Computed values

r²SCAN predicts that cubic MnO6Pr2Ti in Fm-3m, No. 225 (remark: not the ground state) has a Fermi-level density of states of 1.922 states/eV per atom, an electron spin polarization in an energy window around EF of 76.59 % and a maximum local spin moment of 2.236 μB.

SCAN gives tetragonal CoFeMn2 in P4/mmm, No. 123 (-2% strain applied along the [001] axis) a Fermi-level density of states of 0.439 states/eV per atom, a Fermi velocity averaged over the Fermi surface of 3.537 10⁵ m/s, an electron spin polarization in an energy window around EF of 68.20 % and a maximum local spin moment of 2.963 μB.

r²SCAN gives rock-salt GaAs in Fm-3m a Fermi-level density of states of 0.553 states/eV per atom, a Fermi velocity averaged over the Fermi surface of 8.998 10⁵ m/s and a total energy per atom referenced to the zinc-blende (B3) structure of 418.8 meV per atom.

PW91 gives monoclinic Cu7Zn in P2/m, No. 10 (ε_biax = -0.8% in the (001) plane) a Fermi-level density of states of 0.290 states/eV per atom.

LDA (VWN) gives trigonal HfReS2Se2 in P3m1, No. 156 a Fermi-level density of states of 0.601 states/eV per atom.

GFN1-xTB (tight binding) gives hexagonal GeSi in P63/mmc, No. 194 a Fermi-level density of states of 0.495 states/eV per atom, a Fermi velocity averaged over the Fermi surface of 6.139 10⁵ m/s and a total energy with respect to the Cm structure of 370.0 meV per atom.

GGA-PBE predicts that SnGe in F-43m has a Fermi-level density of states of 0.051 states/eV per atom, a Hill shear modulus of 29.08 GPa, a VRH Young's modulus of 71.95 GPa, an elastic constant C11 of 73.42 GPa, an elastic constant C12 of 31.69 GPa and an elastic constant C44 of 36.33 GPa.

DFT-LDA predicts that orthorhombic MoN2W in Pmm2, No. 25 (ε_biax = +1.5% in the (010) plane) has a Fermi-level density of states of 0.554 states/eV per atom and a Fermi velocity averaged over the Fermi surface of 5.086 10⁵ m/s.

optB86b-vdW gives rhombohedral CGe3 in R3m, No. 160 a Fermi-level density of states of 0.138 states/eV per atom.

LDA (VWN) gives trigonal MoReS2Se2 in P3m1, No. 156 a Fermi-level density of states of 0.518 states/eV per atom.

GGA-PBEsol gives ThCr2Si2-type BaPd2As2 in I4/mmm (on the lattice of BaCu2As2) a Fermi-level density of states of 0.723 states/eV per atom.

r2SCAN+rVV10 gives trigonal Ge2PbSi in P3m1, No. 156 (sheared by +1.2% between the [11-20] and [1-100] axes) a Fermi-level density of states of 0.098 states/eV per atom.

optB88-vdW predicts that orthorhombic AgAuCd2 in Pmm2, No. 25 has a Fermi-level density of states of 0.255 states/eV per atom and a Fermi velocity averaged over the Fermi surface of 13.54 10⁵ m/s.

r²SCAN predicts that tetragonal InN2Ti in P4/mmm, No. 123 has a Fermi-level density of states of 0.438 states/eV per atom, a Fermi velocity averaged over the Fermi surface of 4.282 10⁵ m/s, a Hill shear modulus of 114.2 GPa, a VRH Young's modulus of 292.4 GPa, an elastic constant C11 of 423.5 GPa and an elastic constant C12 of 122.6 GPa.

revPBE predicts that PdAg in P-6m2 (on the lattice of AuAg) has a Fermi-level density of states of 0.577 states/eV per atom and a Fermi velocity averaged over the Fermi surface of 5.351 10⁵ m/s.

r²SCAN predicts that Heusler InMgNi2 (under biaxial strain of +1.5% in the (001) plane, other dimensions fixed) has a Fermi-level density of states of 0.611 states/eV per atom and a Fermi velocity averaged over the Fermi surface of 5.829 10⁵ m/s.